First-principles data

| Compound | System | Theory | Remark | ΔE_ads per adsorbate (mean, 0.9 nm^-2, negative = exothermic) [eV] | ΔE_ads per adsorbate (mean, 3.6 nm^-2, negative = exothermic) [eV] | ΔE_ads per adsorbate (mean, 5.4 nm^-2, negative = exothermic) [eV] | ΔE_ads per adsorbate (mean, 7.1 nm^-2, negative = exothermic) [eV] | ΔE_ads per adsorbate (mean, 8.9 nm^-2, negative = exothermic) [eV] | ΔE_ads per adsorbate (mean, 10.7 nm^-2, negative = exothermic) [eV] |
|---|---|---|---|---|---|---|---|---|---|
| an adlayer of CH3 on N-terminated ε-TaN(10-11) | 1.12 nm² cell | optB88-vdW//rev-vdW-DF2 | not checked against measurements | -2.77 | -2.79 | -2.62 | -2.50 | -2.24 | -2.02 |